Simulation summary

According to PBEsol, Pb2RuKO6 in P21/c has a ΔHf of -1.1 eV per atom.
At the r2SCAN+D3(BJ)-ATM level, a 2D sheet of GaIn5Se3S3 in Cm (1 layer thick) shows a ΔHf of -0.7 eV per atom.
According to HSE06, ordered ScHf1.5Zr0.5Al3 in Imm2 (remark: doubtful: it includes the strain energy of another functional's geometry) has a ΔHf of -0.4 eV per atom.
According to BEEF-vdW, IrZr6Sb2 in P-62m (remark: doubtful: it includes the strain energy of another functional's geometry) has a ΔHf of -0.7 eV per atom.
According to PBEsol, Al3MnY3Si2 in P-62m (remark: not the ground state) has a ΔHf of -0.6 eV per atom.
At the optPBE-vdW level, AgBaSbSe3 in P21/m (remark: doubtful: it includes the strain energy of another functional's geometry) shows a ΔHf of -0.8 eV per atom.
According to rev-vdW-DF2, ordered Hf0.5Ti0.5TaPtS6 in P1 (remark: doubtful: it relaxed to a cell whose proportions differ from the given one's by over 8%) has a ΔHf of -1.0 eV per atom.
At the MACE-MPA-0 (machine-learned potential) level, Ti5SiO12 in P1 shows a ΔHf of -3.1 eV per atom.
According to SevenNet-l3i5 (machine-learned potential), ordered Mg0.25Zn0.75Se0.375S0.125Te0.5 in Fmm2 has a ΔHf of -0.7 eV per atom.
At the PET-OMat-S (machine-learned potential) level, WTa2HfC4 in Cm shows a ΔHf of -0.6 eV per atom.
According to r2SCAN, Mg4Zr2AgAu3Ga4 in Pm has a ΔHf of -0.5 eV per atom.
At the MACE-MPA-0 (machine-learned potential) level, HfPt2Au in P4/mmm shows a ΔHf of -0.8 eV per atom.
According to PBEsol, ordered NaGa0.5Al0.5O2 in I-4 has a ΔHf of -2.3 eV per atom.
According to WC, PtSnGe in F-43m (remark: doubtful: it includes the strain energy of another functional's geometry) has a ΔHf of -0.4 eV per atom.
At the LDA level, GaCd2CuTe2S2 in C2 (remark: doubtful: it includes the strain energy of another functional's geometry) shows a ΔHf of -0.4 eV per atom.
According to SevenNet-l3i5 (machine-learned potential), TiMnRh2 in P4/mmm has a ΔHf of -0.6 eV per atom.